Relaxed structures from a DFT study of O on As's site at the As core of the Frank partial of vacancy type in GaAs (F-43m)

They can include metastable forms and reference structures, such as a clean host or a free molecule. Learned potentials proposed many of the starting structures, and made any amorphous part.

The defect in the dipole's cell (As307Ga308O, charge +1), relaxed in r2SCAN:
616
Lattice="21.3215 -21.2769 -1.8854 20.0624 21.2769 1.9412 0 0 16.0337" pbc="T T T"
As 23.973 -11.871 0.049
Ga 26.294 -11.039 0.027
As 26.302 -8.581 0.031
Ga 28.553 -7.615 0.004
As 33.102 -7.453 0.039
Ga 7.855 -6.632 0.047
As 28.519 -5.207 0.021
Ga 24.01 -4.547 0.041
As 7.909 -4.164 0.032
Ga 30.562 -3.881 0.034
Ga 10.273 -3.611 -0.033
Ga 3.36 -2.948 0.033
As 24.104 -2.112 0.039
Ga 29.547 -1.699 0.035
Ga 26.367 -1.227 0.022
As 3.5 -0.466 0.042
As 19.108 -18.346 0.091
Ga 21.491 -17.573 0.091
As 21.583 -15.112 0.071
Ga 23.941 -14.333 0.059
Ga 16.943 -14.098 0.075
As 16.996 -11.633 0.069
Ga 19.344 -10.947 0.063
Ga 12.421 -10.396 0.079
As 19.373 -8.497 0.061
As 12.419 -7.94 0.1
Ga 21.699 -7.755 0.051
Ga 14.795 -7.387 0.064
Ga 35.315 -6.262 0.065
As 21.708 -5.31 0.052
As 14.839 -4.957 0.062
Ga 17.188 -4.329 0.067
As 35.293 -3.738 0.054
Ga 37.648 -2.856 0.059
As 17.244 -1.911 0.089
Ga 19.559 -1.176 0.068
Ga 12.702 -0.593 0.094
As 37.716 -0.36 0.052
Ga 14.953 2.114 0.218
As 12.598 1.737 0.873
Ga 9.479 7.569 1.787
As 7.364 6.186 1.939
As 14.094 7.653 1.923
As 9.544 10.029 1.877
Ga 11.697 11.336 1.914
Ga 27.464 -14.286 2.035
As 27.48 -11.785 2.04
Ga 29.695 -10.621 2.014
As 29.774 -8.158 2.03
Ga 25.157 -7.768 2.038
Ga 31.907 -6.782 2.038
As 25.155 -5.317 2.041
Ga 27.415 -4.389 2.025
As 31.895 -4.273 2.04
As 4.498 -3.83 2.039
Ga 6.884 -3.158 2.03
Ga 34.06 -2.934 2.048
As 27.732 -1.958 2.028
Ga 22.996 -1.254 2.047
As 7.171 -0.648 2.021
As 34.067 -0.306 2.04
Ga 4.818 0.332 2.015
Ga 31.874 0.995 2.029
As 22.99 1.174 2.044
Ga 25.296 1.95 2.031
As 4.971 2.829 2.008
As 32.155 3.478 2.02
Ga 7.378 3.61 2.018
Ga 34.54 4.033 2.022
As 25.301 4.359 2.019
As 18.535 4.52 2.043
Ga 27.645 4.93 2.02
Ga 20.822 5.296 2.025
As 34.648 6.521 2.011
As 27.719 7.366 2.005
As 20.843 7.738 1.99
Ga 30.099 7.871 2.008
Ga 23.15 8.488 1.996
Ga 16.336 8.581 1.961
As 30.113 10.33 2.001
As 23.182 10.936 1.986
As 16.31 11.023 1.95
Ga 25.522 11.616 1.988
Ga 18.61 11.864 1.958
As 25.552 14.061 1.977
As 18.653 14.318 1.964
Ga 20.981 15.109 2.018
As 21.054 17.564 1.966
As 22.679 -18.394 2.101
Ga 17.935 -17.487 2.091
As 25.121 -15.141 2.067
As 18.061 -15.009 2.079
Ga 20.422 -14.273 2.076
As 20.478 -11.811 2.067
As 13.541 -11.332 2.07
Ga 22.816 -11.043 2.055
Ga 15.895 -10.714 2.074
As 22.844 -8.585 2.052
As 15.913 -8.264 2.075
As 8.901 -7.555 2.085
Ga 18.264 -7.622 2.067
Ga 11.268 -6.957 2.08
As 18.292 -5.186 2.071
As 11.312 -4.476 2.071
Ga 20.607 -4.456 2.059
Ga 13.725 -4.115 2.068
As 20.689 -2.02 2.061
As 13.702 -1.721 2.074
Ga 16.081 -1.079 2.081
Ga 38.957 0.45 2.054
As 16.254 1.313 2.093
Ga 18.521 2.088 2.062
Ga 13.993 5.26 2.126
As 11.57 4.744 2.535
As 12.742 1.496 3.387
As 10.855 6.883 3.664
Ga 12.902 8.28 3.906
As 12.904 10.714 3.926
Ga 26.28 -11.038 4.045
As 26.29 -8.579 4.046
As 12.43 -7.934 4.047
Ga 28.523 -7.582 4.026
As 33.089 -7.465 4.041
As 28.504 -5.184 4.037
Ga 24.015 -4.549 4.048
Ga 30.558 -3.878 4.041
Ga 3.356 -2.913 4.026
Ga 29.545 -1.697 4.02
Ga 26.371 -1.233 4.044
As 3.504 -0.444 3.997
Ga 1.163 0.415 3.994
As 30.535 0.501 4.039
Ga 35.358 0.518 4.036
As 26.4 1.148 4.044
Ga 21.86 2.008 4.049
Ga 15.039 2.108 4.029
As 8.551 2.608 4.048
As 35.616 3.049 4.031
Ga 3.751 3.661 3.994
As 28.736 4.118 4.042
As 21.914 4.444 4.034
Ga 31.123 4.481 4.037
Ga 24.22 5.178 4.04
Ga 17.428 5.339 4.045
As 31.208 6.94 4.016
Ga 33.573 7.484 4.019
As 24.275 7.613 3.988
As 17.437 7.774 3.985
Ga 26.612 8.28 3.991
Ga 19.731 8.574 3.992
As 26.631 10.718 3.989
As 19.746 11.025 3.969
Ga 29.007 11.261 4.004
Ga 15.142 11.776 3.955
Ga 22.051 11.818 3.973
As 15.206 14.253 3.967
Ga 24.469 14.97 3.982
Ga 17.546 15.132 3.997
As 17.516 17.597 3.961
Ga 19.88 18.381 3.968
As 19.976 20.864 3.958
As 19.103 -18.334 4.102
Ga 21.491 -17.574 4.107
As 21.58 -15.112 4.085
Ga 23.938 -14.336 4.074
Ga 16.943 -14.105 4.082
As 23.964 -11.873 4.063
As 16.998 -11.64 4.075
Ga 19.345 -10.949 4.072
Ga 12.432 -10.389 4.06
As 19.378 -8.499 4.069
Ga 21.703 -7.756 4.059
Ga 14.801 -7.369 4.085
Ga 7.769 -6.627 4.102
Ga 35.289 -6.26 4.055
As 21.713 -5.312 4.06
As 14.832 -4.933 4.094
Ga 17.185 -4.327 4.076
As 7.878 -4.163 4.063
As 35.287 -3.735 4.05
Ga 37.641 -2.846 4.07
As 24.107 -2.115 4.052
As 17.243 -1.908 4.066
Ga 19.558 -1.172 4.056
Ga 12.701 -0.791 4.133
As 37.709 -0.351 4.054
As 19.56 1.259 4.091
As 15.167 4.502 4.088
As 22.123 14.268 4.098
Ga 10.254 -3.648 4.178
Ga 8.239 0.105 4.151
Ga 11.024 3.09 4.249
As 10.343 -1.23 4.814
Ga 28.614 1.827 4.799
Ga 9.564 7.329 5.788
As 9.607 9.879 5.832
As 7.353 6.15 5.901
As 14 7.528 5.939
As 23.211 10.892 5.942
Ga 11.693 11.314 5.925
Ga 27.498 -14.307 6.047
As 27.495 -11.801 6.036
Ga 29.723 -10.665 5.957
As 29.785 -8.186 6.004
Ga 31.904 -6.779 6.038
Ga 27.413 -4.38 6.046
As 31.893 -4.267 6.046
As 4.417 -3.841 6.041
As 27.75 -1.951 6.044
As 34.127 -0.335 6.049
Ga 4.667 0.358 6.03
Ga 31.934 0.873 6.04
Ga 25.224 1.903 6.038
As 4.954 2.834 6
As 32.152 3.414 6.03
Ga 7.379 3.604 6.018
Ga 34.525 4.024 6.034
As 25.344 4.334 6.026
Ga 27.672 5.058 6.024
Ga 20.805 5.268 6.041
As 34.647 6.512 6.026
As 27.71 7.457 6.011
As 20.853 7.715 5.991
Ga 30.107 7.885 6.015
Ga 23.171 8.423 5.998
Ga 16.254 8.519 5.976
As 30.126 10.339 6.006
As 16.296 10.986 5.966
Ga 25.548 11.598 6.009
Ga 18.599 11.859 5.953
As 18.748 14.315 6.039
As 21.067 17.575 6
As 22.691 -18.392 6.115
Ga 17.933 -17.486 6.105
As 25.138 -15.141 6.076
As 18.058 -15.007 6.091
Ga 20.418 -14.273 6.087
As 20.476 -11.81 6.078
As 13.532 -11.313 6.078
Ga 22.813 -11.04 6.068
Ga 15.894 -10.728 6.079
As 22.842 -8.583 6.064
As 15.916 -8.284 6.076
Ga 25.153 -7.763 6.052
As 8.941 -7.573 6.061
Ga 18.263 -7.628 6.075
Ga 11.337 -7.089 6.077
As 25.155 -5.312 6.054
As 18.288 -5.194 6.076
As 11.4 -4.665 6.083
Ga 20.603 -4.463 6.065
Ga 13.739 -4.012 6.1
Ga 6.811 -3.189 6.063
Ga 34.073 -2.949 6.054
As 20.661 -2.029 6.067
As 13.849 -1.569 6.141
Ga 22.974 -1.266 6.055
Ga 16.2 -1.038 6.087
As 6.907 -0.651 6.083
Ga 38.951 0.466 6.059
As 22.945 1.161 6.05
As 16.053 1.365 6.134
Ga 18.386 2.098 6.08
As 18.503 4.526 6.069
Ga 13.895 5.077 6.072
As 25.427 14.051 6.051
Ga 21.136 15.122 6.254
As 12.109 3.429 6.38
As 10.373 -1.193 7.341
Ga 28.614 1.829 7.273
As 10.712 6.861 7.843
Ga 12.835 8.203 7.935
As 12.884 10.665 7.935
Ga 26.292 -11.039 8.046
Ga 28.547 -7.614 8.025
As 33.084 -7.452 8.049
Ga 7.778 -6.631 8.018
As 28.517 -5.206 8.039
As 7.893 -4.171 8.048
Ga 10.264 -3.623 7.982
Ga 3.356 -2.91 8.049
Ga 26.368 -1.228 8.039
Ga 8.325 0.201 7.96
Ga 1.161 0.417 8.036
As 30.534 0.501 8.038
As 26.401 1.153 8.034
As 8.585 2.817 8.044
As 35.615 3.046 8.039
Ga 3.771 3.662 8.006
As 28.735 4.124 8.012
As 21.922 4.438 8.041
Ga 31.125 4.481 8.019
Ga 24.227 5.167 8.016
As 31.209 6.941 8.018
Ga 33.57 7.497 8.024
As 24.276 7.601 8.014
As 17.438 7.771 7.982
Ga 26.615 8.262 8.033
Ga 19.739 8.53 7.993
As 26.638 10.697 8.012
As 19.708 11.012 7.981
Ga 29.011 11.248 8.01
Ga 22.071 11.339 7.994
Ga 15.116 11.763 7.957
As 15.152 14.247 7.951
O 22.118 14.73 7.978
Ga 24.115 14.988 7.984
Ga 17.468 15.126 7.963
As 17.515 17.602 7.955
Ga 19.876 18.449 7.965
As 19.991 20.912 7.956
As 19.108 -18.346 8.108
Ga 21.491 -17.573 8.113
As 21.582 -15.112 8.091
Ga 23.941 -14.333 8.078
Ga 16.944 -14.099 8.095
As 23.971 -11.871 8.067
As 16.998 -11.634 8.088
Ga 19.345 -10.947 8.082
Ga 12.425 -10.401 8.094
As 26.298 -8.582 8.05
As 19.376 -8.498 8.08
As 12.428 -7.946 8.104
Ga 21.701 -7.755 8.07
Ga 14.802 -7.389 8.075
Ga 35.288 -6.259 8.07
As 21.709 -5.31 8.07
As 14.841 -4.958 8.077
Ga 24.011 -4.547 8.058
Ga 17.189 -4.331 8.083
Ga 30.56 -3.881 8.052
As 35.287 -3.734 8.066
Ga 37.642 -2.847 8.065
As 24.105 -2.113 8.056
As 17.243 -1.912 8.105
Ga 29.546 -1.699 8.054
Ga 19.559 -1.18 8.084
Ga 12.697 -0.598 8.111
As 3.499 -0.44 8.061
As 37.71 -0.352 8.065
Ga 35.358 0.515 8.062
As 19.566 1.252 8.054
Ga 21.864 2.002 8.056
As 15.107 4.517 8.116
Ga 17.384 5.335 8.08
Ga 14.953 2.112 8.233
Ga 10.734 4.351 8.158
As 12.597 1.735 8.885
Ga 21.14 15.128 9.699
Ga 9.478 7.57 9.802
As 14.099 7.658 9.939
As 9.541 10.029 9.892
Ga 11.693 11.336 9.928
As 25.429 14.065 9.931
As 18.756 14.328 9.895
As 21.069 17.579 9.937
Ga 29.694 -10.622 10.031
As 29.774 -8.158 10.048
As 8.903 -7.555 10.042
Ga 27.414 -4.389 10.044
As 4.498 -3.83 10.042
As 27.732 -1.957 10.048
As 7.17 -0.649 10.041
Ga 4.818 0.332 10.043
Ga 31.873 0.994 10.048
As 4.971 2.829 10.028
As 32.156 3.478 10.039
Ga 7.379 3.611 10.033
Ga 34.541 4.032 10.042
As 25.302 4.353 10.043
Ga 27.647 4.922 10.038
Ga 20.822 5.279 10.045
As 7.364 6.186 9.954
As 34.649 6.52 10.031
As 27.724 7.358 10.024
As 20.841 7.722 10.017
Ga 30.103 7.865 10.025
Ga 23.162 8.419 10.022
Ga 16.342 8.586 9.984
As 30.117 10.323 10.017
As 23.211 10.889 10.049
As 16.321 11.032 9.962
Ga 25.543 11.618 9.994
Ga 18.621 11.88 10.003
As 22.678 -18.41 10.118
Ga 17.938 -17.493 10.111
As 25.119 -15.144 10.084
As 18.061 -15.013 10.098
Ga 20.422 -14.275 10.096
Ga 27.463 -14.288 10.051
As 20.478 -11.812 10.086
As 27.48 -11.787 10.056
As 13.541 -11.332 10.089
Ga 22.816 -11.043 10.074
Ga 15.895 -10.714 10.091
As 22.843 -8.586 10.072
As 15.913 -8.264 10.09
Ga 25.156 -7.768 10.058
Ga 18.263 -7.622 10.084
Ga 11.269 -6.957 10.065
Ga 31.907 -6.782 10.058
As 25.155 -5.317 10.059
As 18.292 -5.186 10.088
As 11.312 -4.476 10.084
Ga 20.607 -4.457 10.077
As 31.895 -4.273 10.057
Ga 13.725 -4.116 10.082
Ga 6.884 -3.159 10.054
Ga 34.06 -2.934 10.063
As 20.688 -2.02 10.078
As 13.702 -1.721 10.091
Ga 22.996 -1.255 10.065
Ga 16.081 -1.08 10.097
As 34.067 -0.306 10.058
Ga 38.957 0.45 10.065
As 22.99 1.173 10.063
As 16.253 1.312 10.109
Ga 25.298 1.945 10.051
Ga 18.521 2.083 10.079
As 18.533 4.514 10.062
Ga 13.997 5.263 10.144
As 11.573 4.747 10.551
As 12.744 1.499 11.4
As 10.855 6.884 11.678
Ga 12.902 8.281 11.921
As 12.904 10.715 11.937
As 15.207 14.253 11.936
As 22.123 14.267 11.863
Ga 17.547 15.133 11.932
Ga 28.528 -7.582 12.047
Ga 3.361 -2.952 12.042
Ga 29.545 -1.698 12.035
As 3.505 -0.471 12.016
Ga 1.165 0.393 12.009
Ga 15.04 2.109 12.045
As 35.617 3.046 12.049
Ga 3.747 3.656 12.013
As 31.208 6.94 12.035
Ga 33.573 7.484 12.037
As 24.276 7.611 12.033
As 17.437 7.775 12.005
Ga 26.612 8.28 12.001
Ga 19.731 8.574 12.021
As 26.631 10.718 12.001
As 19.747 11.025 11.998
Ga 29.007 11.26 12.014
Ga 15.143 11.776 11.966
Ga 22.052 11.817 12.01
Ga 24.468 14.969 11.999
As 17.516 17.597 11.952
Ga 19.881 18.379 11.963
As 19.977 20.863 11.956
As 19.108 -18.349 12.119
Ga 21.493 -17.585 12.123
As 21.581 -15.12 12.102
Ga 23.937 -14.339 12.092
Ga 16.942 -14.106 12.1
As 23.965 -11.874 12.08
As 16.996 -11.64 12.093
Ga 26.281 -11.039 12.063
Ga 19.344 -10.948 12.09
Ga 12.428 -10.384 12.075
As 26.293 -8.58 12.065
As 19.374 -8.499 12.088
As 12.422 -7.929 12.051
Ga 21.701 -7.756 12.077
As 33.108 -7.465 12.051
Ga 14.794 -7.368 12.096
Ga 7.848 -6.628 12.072
Ga 35.317 -6.263 12.059
As 21.711 -5.311 12.078
As 28.505 -5.184 12.056
As 14.83 -4.932 12.109
Ga 24.014 -4.549 12.066
Ga 17.184 -4.327 12.092
As 7.894 -4.157 12.079
Ga 30.56 -3.879 12.059
As 35.294 -3.739 12.061
Ga 37.648 -2.856 12.075
As 24.106 -2.115 12.071
As 17.243 -1.908 12.083
Ga 19.558 -1.172 12.073
Ga 26.37 -1.233 12.063
As 37.715 -0.359 12.067
As 30.535 0.501 12.057
Ga 35.362 0.513 12.053
As 26.4 1.148 12.065
As 19.56 1.259 12.11
Ga 21.86 2.008 12.068
As 8.554 2.616 12.061
As 28.736 4.119 12.062
As 21.914 4.443 12.058
As 15.168 4.503 12.105
Ga 31.124 4.48 12.056
Ga 24.221 5.177 12.063
Ga 17.429 5.34 12.064
Ga 10.262 -3.637 12.193
Ga 12.707 -0.786 12.15
Ga 8.248 0.116 12.165
Ga 11.027 3.093 12.265
As 10.35 -1.219 12.831
Ga 28.614 1.828 12.818
Ga 9.564 7.327 13.804
As 9.609 9.878 13.847
As 7.352 6.148 13.917
Ga 11.697 11.313 13.939
Ga 20.974 15.1 13.935
Ga 29.729 -10.665 13.974
As 29.799 -8.185 14.02
Ga 4.667 0.345 14.047
As 4.952 2.825 14.016
As 32.153 3.413 14.048
Ga 7.376 3.603 14.034
Ga 27.67 5.065 14.041
As 34.646 6.512 14.044
As 13.996 7.524 13.955
As 27.705 7.464 14.029
As 20.856 7.73 14.018
Ga 30.102 7.89 14.031
Ga 16.248 8.513 13.999
Ga 23.16 8.488 14.022
As 30.121 10.345 14.022
As 23.183 10.935 14.003
As 16.286 10.977 13.978
Ga 25.528 11.596 14.014
Ga 18.589 11.841 13.997
As 25.551 14.047 14.007
As 18.644 14.302 13.971
As 21.053 17.558 13.972
As 22.69 -18.408 14.132
Ga 17.936 -17.492 14.119
As 25.138 -15.145 14.092
As 18.058 -15.011 14.107
Ga 20.418 -14.274 14.102
Ga 27.498 -14.309 14.065
As 20.476 -11.811 14.094
As 27.498 -11.802 14.053
As 13.527 -11.308 14.094
Ga 22.812 -11.041 14.084
Ga 15.89 -10.725 14.095
As 22.841 -8.583 14.081
As 15.905 -8.281 14.093
Ga 25.153 -7.763 14.068
As 8.96 -7.566 14.078
Ga 18.255 -7.627 14.091
Ga 11.346 -7.087 14.094
Ga 31.927 -6.779 14.054
As 25.155 -5.313 14.071
As 18.286 -5.193 14.093
As 11.403 -4.659 14.1
Ga 20.601 -4.463 14.082
Ga 27.413 -4.38 14.063
As 31.899 -4.269 14.063
Ga 13.74 -4.009 14.117
As 4.468 -3.843 14.058
Ga 6.835 -3.159 14.081
Ga 34.082 -2.956 14.071
As 20.66 -2.028 14.085
As 27.749 -1.951 14.063
Ga 22.973 -1.265 14.072
Ga 16.204 -1.035 14.104
As 6.923 -0.631 14.1
As 34.13 -0.34 14.066
Ga 38.964 0.446 14.076
Ga 31.935 0.871 14.057
As 22.945 1.163 14.069
Ga 25.223 1.908 14.059
Ga 18.387 2.104 14.097
Ga 34.526 4.022 14.052
As 25.342 4.34 14.051
As 18.506 4.532 14.088
Ga 13.893 5.074 14.09
Ga 20.806 5.285 14.061
As 13.854 -1.565 14.158
As 16.054 1.368 14.152
As 12.109 3.425 14.398
Ga 28.614 1.832 15.291
As 10.38 -1.183 15.358
As 10.709 6.86 15.86
Ga 8.335 0.213 15.979
Ga 3.768 3.657 16.021
As 28.734 4.129 16.029
Ga 31.123 4.484 16.035
Ga 24.221 5.195 16.033
As 31.205 6.945 16.035
Ga 33.566 7.501 16.04
As 24.265 7.629 16.031
As 17.446 7.776 15.998
Ga 12.832 8.201 15.952
Ga 19.736 8.58 16.009
As 12.881 10.663 15.952
As 26.63 10.712 16.029
As 19.752 11.029 15.997
Ga 29.004 11.256 16.027
Ga 15.115 11.756 15.974
Ga 22.069 11.806 16.007
As 15.164 14.241 15.968
As 22.105 14.258 15.997
Ga 24.451 14.968 16.004
Ga 17.48 15.13 15.98
As 17.513 17.597 15.972
Ga 19.882 18.395 15.981
As 20 20.873 15.973
Ga 1.163 0.395 16.055
As 30.533 0.501 16.055
Ga 35.363 0.511 16.079
As 26.401 1.153 16.052
As 19.566 1.255 16.071
Ga 21.864 2.01 16.073
As 8.586 2.823 16.062
As 35.617 3.043 16.056
As 21.921 4.446 16.058
As 15.108 4.519 16.133
Ga 17.384 5.344 16.097
Ga 26.605 8.279 16.05
Ga 10.734 4.35 16.174
